Formula; Space group; Case; Theory; Near-Fermi-level density of states (DOS, window half-width ≈ 0.2 eV) [states/eV per atom]
VMo8; I4/mmm, no. 139; under biaxial strain of +2.4% in the (001) plane; LDA (VWN); 0.597